| crystal | space group | theory | result | measured |
|---|---|---|---|---|
| PbLiMg10 | P-62m, hexagonal | PET-OMat-S (machine-learned potential) | arithmetic mean of the Voigt and Reuss shear moduli 14.97 GPa; modulus of elasticity (Hill average) 38.80 GPa; elastic stiffness c11 51.51 GPa; elastic stiffness c12 24.02 GPa; elastic stiffness c13 19.44 GPa; elastic stiffness c33 56.03 GPa | - |
| Ni4P3S5 | R3 | MACE-MPA-0 (machine-learned potential) | arithmetic mean of the Voigt and Reuss shear moduli 60.01 GPa; modulus of elasticity (Hill average) 151.1 GPa; elastic stiffness c11 176.8 GPa; elastic stiffness c12 62.15 GPa; elastic stiffness c13 70.54 GPa; elastic stiffness c33 180.8 GPa | - |
| Sn | P63/mmc, hexagonal | LDA | arithmetic mean of the Voigt and Reuss shear moduli 27.80 GPa; modulus of elasticity (Hill average) 69.40 GPa; elastic stiffness c11 85.81 GPa; elastic stiffness c12 29.09 GPa; elastic stiffness c13 21.92 GPa; elastic stiffness c33 96.42 GPa | Sn (I41/amd): Young's modulus = 55 GPa (polycrystal, rolled); Sn (tetragonal, I41/amd): shear modulus = 18 GPa (298 K) |
| In2CuNi | C2/m, monoclinic | PET-OMat-S (machine-learned potential) | arithmetic mean of the Voigt and Reuss shear moduli 36.26 GPa; modulus of elasticity (Hill average) 95.52 GPa; Poisson's ratio (Voigt–Reuss–Hill average) 0.317; isotropic aggregate V_P 4.107 km s⁻¹; isotropic aggregate V_S 2.125 km s⁻¹; Debye temperature from elastic constants 269.3 K | - |
| ordered Hf0.25Zr0.75O2 | Immm, orthorhombic | SevenNet-l3i5+D3(BJ) (machine-learned potential) | arithmetic mean of the Voigt and Reuss shear moduli 86.63 GPa; modulus of elasticity (Hill average) 227.9 GPa | - |
| Co2Ag2AlSb | P3m1 | SevenNet-l3i5 (machine-learned potential) | arithmetic mean of the Voigt and Reuss shear moduli 19.07 GPa; modulus of elasticity (Hill average) 53.46 GPa; elastic stiffness c11 163.5 GPa; elastic stiffness c12 90.50 GPa; elastic stiffness c13 72.81 GPa; elastic stiffness c33 84.81 GPa | - |
| Ga7N2P3As2 | Imm2 | GFN1-xTB (tight binding) | arithmetic mean of the Voigt and Reuss shear moduli 36.66 GPa; modulus of elasticity (Hill average) 93.63 GPa; Poisson's ratio (Voigt–Reuss–Hill average) 0.277; empirically estimated Vickers hardness 5.535 GPa; isotropic aggregate V_P 5.115 km s⁻¹; isotropic aggregate V_S 2.840 km s⁻¹ | - |
| wurtzite CdTe | P63mc, hexagonal | PBE+D3 | arithmetic mean of the Voigt and Reuss shear moduli 9.32 GPa; modulus of elasticity (Hill average) 25.87 GPa; elastic stiffness c11 51.88 GPa; elastic stiffness c12 36.13 GPa; elastic stiffness c13 27.01 GPa | CdTe (F-43m): shear modulus = 14.2 GPa, Young's modulus = 36.5 GPa (polycrystal, 298 K, hot-pressed Irtran) |